Q: What does r2SCAN give for monoclinic Co2Ca2P2N (C2/m)?
A: The nearest neighbours (Co–N) is 1.80 Å, the nearest neighbours (Co–P) is 2.21 Å and the nearest neighbours (Ca–N) is 2.50 Å.

Task: estimate the r2SCAN result for Mg2NbPt3 (P4/mmm).
Answer: nearest neighbours (Mg–Pt) 2.72 Å and nearest neighbours (Nb–Pt) 2.81 Å